DFT results

When Ta6NbCo6(10-11) surface (R-3m) (film thickness 4.2 Å) is calculated with PBEsol, the density of states within about 0.2 eV of the Fermi level is 1.247 states/eV per atom, the spin polarisation near the Fermi level is -1.99 % and the largest spin moment on one atom is 0.592 μB.

When Zn5TeS2Se2 (P1) is calculated with PET-MAD-S 1.6 (machine-learned potential), the bulk modulus is 62 GPa.

We ran r²SCAN+rVV10 on a neutral nickel vacancy (site 1 of 4) in ZrNi8Zn3 (P3m1) (36-site supercell, all Δμ = 0 relative to the elemental phases) and found that its formation energy is 1.40 eV.

We ran r2SCAN on mercury at the thallium position in RbTlI2 (R3m) (1 in every 7 substituted) and found that its substitution energy is 1.78 eV.

We ran PBEsol on MgPbSe2 (R3m) (remark: without LO-TO splitting) and found that its highest zone-center phonon frequency is 237 cm⁻¹.

We ran r2SCAN on tin at the gallium position in Mn2Ir2Co2GaSi (P-4m2) (1 in every 4 substituted) and found that its density of states within about 0.4 eV of the Fermi level is 0.361 states/eV per atom, its spin polarisation near the Fermi level is 56.87 %, its net spin moment of the cell is 37.49 μB and its largest spin moment on one atom is 3.597 μB.

We ran r²SCAN+SOC on a neutral ruthenium vacancy (next to 3 Pt and 9 Ru) in Ru5Pt (P-62m) (36-atom host supercell) and found that its density of states within about 0.4 eV of the Fermi level is 0.923 states/eV per atom.

When Mg4Pd5Au(110) surface (P4/mmm) (film thickness 9.1 Å) is calculated with AM05 (remark: doubtful: it includes the strain energy of another functional's geometry), the surface energy is 1.30 J/m².